First-principles data

r²SCAN+SOC gives fergusonite lutetium niobate in C2/c, no. 15 (uniaxial strain ε = +1% along [010]) a calculated band gap of 4.1 eV.
OFR2 gives TiCo2PtSi4 in Pm, no. 6 a calculated band gap of 0.0 eV.
HSE06 predicts that RbPtO6I in P312, no. 149 has a calculated band gap of 3.8 eV.
r²SCAN gives CoZn in P4/mmm (remark: doubtful: it relaxed to a cell whose proportions differ from the given one's by over 8%) a calculated band gap of 0.0 eV.